First-principles data

## TiRhCo2 (space group P4/mmm), neutral Ti monovacancy, 32-atom cell, from the pure elements
DFT-PBEsol results
remark: doubtful: the cells may be in different spin or electronic states, so their differences needn't come from the stated change
formation energy E_f: 4.6 eV

## SnSi7C2 (space group Cm), neutral Si vacancy (site 2 of 7), 30-atom cell, from the pure elements
rMS-RPBEl results
remark: doubtful: it includes the strain energy of another functional's geometry
formation energy E_f: 2.3 eV

## Mg2LaSi2 (space group I4/mmm), neutral Mg vacancy, 25-atom cell, from the pure elements
hybrid DFT (HSE06) results
remark: doubtful: it includes the strain energy of another functional's geometry
formation energy E_f: 1.5 eV

## SrLa2Ag2Al7 (space group C2/m), neutral La monovacancy, 36-atom cell, from the pure elements
vdW-DF2 results
remark: doubtful: it includes the strain energy of another functional's geometry
formation energy E_f: 1.6 eV